Simulation summary

ruthenium (Ru) in Fm$\bar{3}$m, cubic, arsenic replacing ruthenium at the intrinsic stacking fault on the (111) plane; r2SCAN (VASP) (remark: this method missed its lab check; the reference site may not be converged); Δγ per 1% of sites (dilute random solution estimate): 32.1 mJ/m²
Cu in Fm-3m, Li on Cu's site at the intrinsic stacking fault on (111); DFT (r2SCAN) (remark: this method missed its lab check); Δγ per 1% of sites (dilute random solution estimate): -1.2 mJ/m²